Computed values

Task: estimate the detailed balance with unit sticking on r2SCAN+rVV10//rev-vdW-DF2 result for BH<sub>3</sub> on the (0001) surface of ruthenium (remark: the same calculation in rev-vdW-DF2 missed its lab check on binding energies).
Answer: lg(k<sub>des</sub>/s⁻¹) at T = 200 °C -18.6, lg(k<sub>des</sub>/s⁻¹) at T = 300 °C -12.4 and lg(k<sub>des</sub>/s⁻¹) at T = 400 °C -8.1

Task: estimate the detailed balance with unit sticking on rev-vdW-DF2 result for the CH<sub>3</sub>OH adsorbate on the mixed molybdenum/nitrogen termination of beta-Mo<sub>2</sub>N(001) (remark: this method missed its lab check on binding energies).
Answer: lg(k<sub>des</sub>/s⁻¹) at T = 200 °C 6.4, lg(k<sub>des</sub>/s⁻¹) at T = 300 °C 8.1 and lg(k<sub>des</sub>/s⁻¹) at T = 400 °C 9.2

Task: estimate the detailed balance with unit sticking on optB88-vdW//rev-vdW-DF2 result for HMe-amd adsorbed on Al/Ni-terminated NiAl(110) (HMe-amd: N,N'-dimethylacetamidine) (remark: the same calculation in rev-vdW-DF2 missed its lab check on binding energies).
Answer: lg(k<sub>des</sub>/s⁻¹) at T = 200 °C 6.1, lg(k<sub>des</sub>/s⁻¹) at T = 300 °C 8.5 and lg(k<sub>des</sub>/s⁻¹) at T = 400 °C 10.2

Q: What does detailed balance with unit sticking on RPBE//rev-vdW-DF2 give for Mo(C<sub>6</sub>H<sub>6</sub>)(CO)<sub>3</sub> on the (110) surface of molybdenum (remark: the same calculation in rev-vdW-DF2 missed its lab check on binding energies)?
A: The lg(k<sub>des</sub>/s⁻¹) at T = 200 °C is -8.2, the lg(k<sub>des</sub>/s⁻¹) at T = 300 °C is -3.2 and the lg(k<sub>des</sub>/s⁻¹) at T = 400 °C is 0.3.

Task: estimate the detailed balance with unit sticking on rev-vdW-DF2 result for SiClI3 adsorbed on Si-terminated C49-TiSi2(021) (axes a < c < b) (remark: this method missed its lab check on binding energies; some starts fell apart, so it may be short-lived).
Answer: lg(k<sub>des</sub>/s⁻¹) at T = 200 °C 11.6, lg(k<sub>des</sub>/s⁻¹) at T = 300 °C 12.6 and lg(k<sub>des</sub>/s⁻¹) at T = 400 °C 13.2

Task: estimate the detailed balance with unit sticking on rev-vdW-DF2 result for Al(N(CH<sub>3</sub>)<sub>2</sub>)Cl<sub>2</sub> adspecies on the (111) surface of Al/Sc-terminated Al<sub>3</sub>Sc (remark: this method missed its lab check on binding energies).
Answer: lg(k<sub>des</sub>/s⁻¹) at T = 200 °C -2.7, lg(k<sub>des</sub>/s⁻¹) at T = 300 °C 0.9 and lg(k<sub>des</sub>/s⁻¹) at T = 400 °C 3.4

Q: What does detailed balance with unit sticking on r2SCAN+rVV10//rev-vdW-DF2 give for I adatom on the Si-terminated (111) surface of NiSi<sub>2</sub> (remark: the same calculation in rev-vdW-DF2 missed its lab check on binding energies)?
A: The lg(k<sub>des</sub>/s⁻¹) at T = 200 °C is -13.2, the lg(k<sub>des</sub>/s⁻¹) at T = 300 °C is -8.5 and the lg(k<sub>des</sub>/s⁻¹) at T = 400 °C is -5.2.

Q: What does detailed balance with unit sticking on rev-vdW-DF2 give for cyclo[CH2CH2CH2CHCH] adsorbed on Si-terminated NbSi2(10-12) (remark: this method missed its lab check on binding energies)?
A: The lg(k<sub>des</sub>/s⁻¹) at T = 200 °C is 6.7, the lg(k<sub>des</sub>/s⁻¹) at T = 300 °C is 8.6 and the lg(k<sub>des</sub>/s⁻¹) at T = 400 °C is 9.9.

Q: What does detailed balance with unit sticking on rev-vdW-DF2 give for CpH adsorbed on Si-terminated hexagonal MoSi2(10-11) (remark: this method missed its lab check on binding energies)?
A: The lg(k<sub>des</sub>/s⁻¹) at T = 200 °C is 4.5, the lg(k<sub>des</sub>/s⁻¹) at T = 300 °C is 6.8 and the lg(k<sub>des</sub>/s⁻¹) at T = 400 °C is 8.3.

Q: What does detailed balance with unit sticking on r2SCAN+rVV10//rev-vdW-DF2 give for CH3I adsorbed on Al/Co-terminated CoAl(110) (remark: the same calculation in rev-vdW-DF2 missed its lab check on binding energies; the slab's lower magnetic state isn't used)?
A: The lg(k<sub>des</sub>/s⁻¹) at T = 200 °C is 2.8, the lg(k<sub>des</sub>/s⁻¹) at T = 300 °C is 4.9 and the lg(k<sub>des</sub>/s⁻¹) at T = 400 °C is 6.4.

Q: What does detailed balance with unit sticking on r2SCAN+rVV10//rev-vdW-DF2 give for CH2CHCCH adsorbed on Al-terminated θ-CuAl2(001) (remark: the same calculation in rev-vdW-DF2 missed its lab check on binding energies)?
A: The lg(k<sub>des</sub>/s⁻¹) at T = 200 °C is -10.6, the lg(k<sub>des</sub>/s⁻¹) at T = 300 °C is -5.4 and the lg(k<sub>des</sub>/s⁻¹) at T = 400 °C is -1.8.

Task: estimate the detailed balance with unit sticking on optB88-vdW//rev-vdW-DF2 result for CH<sub>3</sub>CH<sub>2</sub>CHCH<sub>2</sub> on the (211) surface of iridium (remark: the same calculation in rev-vdW-DF2 missed its lab check on binding energies).
Answer: lg(k<sub>des</sub>/s⁻¹) at T = 200 °C -4.4, lg(k<sub>des</sub>/s⁻¹) at T = 300 °C -0.5 and lg(k<sub>des</sub>/s⁻¹) at T = 400 °C 2.1